Calculated properties

We ran ωB97X-D3(BJ) on the gas-phase reaction of Ru(CO)3 with HBr giving the oxidative-addition product RuHBr(CO)3 and found that its Hirshfeld partial charge on the Ru atom of the first reactant is 0.20 e, its internuclear distance of the reacting Br–H bond in the second reactant is 1.42 Å, its Mayer's bond order for the reacting bromine-hydrogen bond in the second-listed reactant is 0.99 and its q_Hirshfeld(Br) in reactant 2 is -0.10 e. When the gas-phase reaction Ru(acac)2(CO) + C6H5OH → RuH(OC6H5)(acac)2(CO) (second reactant: a molecular model of a phenolic hydroxyl; surface modeled: an oxidised carbon mask, or a resist; acac: acetylacetonate) is calculated with ωB97X-D3(BJ), the Hirshfeld partial charge on the Ru atom of the first reactant is 0.49 e, the internuclear distance of the reacting H–O bond in the second reactant is 0.96 Å and the Mayer's bond order for the reacting hydrogen-oxygen bond in the second-listed reactant is 0.96.